Computed values

When amorphous Zr50Ti40Bi10 oxide is calculated with r2SCAN with HSE06's shift (remark: a learned potential made the glass), the calculated Tauc gap is 4.19 eV and the refractive index at 633 nm is 2.292.